Calculated properties

rhombohedral Mg2Sn2P2Te (R-3m) by r2SCAN+rVV10 → theoretical E_g^dir 0.34 eV
trigonal Sb4SiTe7 (P-3m1) by hybrid DFT (HSE06) → theoretical E_g^dir 0.53 eV, theoretical energy gap including spin-orbit interaction 0.12 eV
Mg3BeS4 (Pmn21) by hybrid DFT (HSE06) → theoretical E_g^dir 4.75 eV, density 2.14 g/cc, ΔE vs. competing phases 44 meV per atom
monoclinic BiAsO3 (P21/c) by hybrid DFT (HSE06) → theoretical E_g^dir 4.07 eV